DFT results

r²SCAN gives orthorhombic Ta3B4 in Immm, #71 a mean Bader effective charge QB of Ta of 1.28 e and a mean Bader effective charge QB of B of -0.96 e.
r²SCAN gives orthorhombic Y2Pt9Al16 in Immm, #71 a ħω_p (intraband, unscreened) of 4.03 eV, a smallest principal Drude plasma energy ħω_p of 2.17 eV, a lowest plasmon energy of 17.58 eV, a quasi-static Q_LSPR (−ε1/ε2) at 633 nm of 0.12, a solar absorptance of an opaque sample of 42 % and a visible light transmission (VLT) through a 10 nm film of 30 %.
r²SCAN gives monoclinic Zr2Au6Al in C2/m, #12 an incompressibility of 152 GPa.
r2SCAN+U predicts that Rb2Fe(SO4)2·6H2O in P21/c has a 3p orbital population per S atom (occupied states) of 1.2, an occupied S 3p band center relative to the valence band maximum of -7.56 eV, a 2p orbital population per O atom (occupied states) of 5.0 and an occupied O 2p band center relative to the valence band maximum of -4.95 eV.
r2SCAN+rVV10 gives orthorhombic K3HCl2 in Immm, #71 a ΔEf of -1.61 eV per atom.
r2SCAN shifted to the HSE06 gap with spin–orbit coupling gives monoclinic BiRuTe in P2_1/c, #14 a zero-frequency electronic refractive index of 4.80, an optical permittivity ε_opt of 23.1, a 589 nm refractive index of 5.08, a zero-frequency electronic birefringence Δn(0) of 0.237, a birefringence Δn at 589 nm of 1.304 and a direct optical absorption onset E_onset at 1 μm⁻¹ of 0.90 eV.
r²SCAN predicts that tetragonal Ti2MnSi2 in P4/mbm, #127 has an incompressibility of 135 GPa.
r²SCAN gives Zr3Ag5 in P4/mmm a mean Bader effective charge QB of Zr of 0.45 e and a mean Bader effective charge QB of Ag of -0.27 e.
r²SCAN predicts that orthorhombic CuAu14Ga in Amm2, #38 has a mean Bader basin volume V_Bader of Cu of 11.8 Å³, a mean Bader basin volume V_Bader of Au of 17.8 Å³ and a mean Bader basin volume V_Bader of Ga of 12.7 Å³.
r²SCAN predicts that monoclinic Sc3Co2Ga7 in P2/m, #10 has a Sc 3d contribution to N(EF) in states per eV per Sc atom of 0.63, a Co 3d contribution to N(EF) in states per eV per Co atom of 0.84, a Ga 4s contribution to N(EF) in states per eV per Ga atom of 0.019 and a Ga 4p contribution to N(EF) in states per eV per Ga atom of 0.23.
r2SCAN+U gives tetragonal InVCl2F in P4/mmm, #123 a maximum spin moment within an atomic sphere of 2.20 μB.
r2SCAN+U gives triclinic Ba2PuO5(OH) in P1, #1 a 2p orbital population per O atom (occupied states) of 4.7, an occupied O 2p band center relative to the valence band maximum of -2.12 eV, a 1s orbital population per H atom (occupied states) of 0.3 and an occupied H 1s band center relative to the valence band maximum of -5.81 eV.